Simulation summary

At the LAK on r²SCAN geometries level, an O atom (bonded to 2 In and 1 Zn at 1.91 to 2.10 Å) in InGaZnO4 in the amorphous state (defect-free, melt-quenched sample 6) (remark: such values missed their lab check; a learned potential made the glass) shows a nuclear quadrupole coupling constant C_Q of ¹⁷O of 4.98 MHz.